First-principles data

NaYBr4 (P2/c) was studied in r2SCAN+U, at the ground state's structure, where its estimated energy separation from the Ce³⁺ 5d state to the conduction band minimum equals 1.02 eV.